Computed values

crystal  case  theory  remark  near-Fermi-level density of states (DOS, window half-width ≈ 0.2 eV) [states/eV per atom]  spin polarisation near the Fermi level [%]
VTe2  sheet, two layers, parallel, Te over a hollow  rev-vdW-DF2  doubtful  0.325  -23.11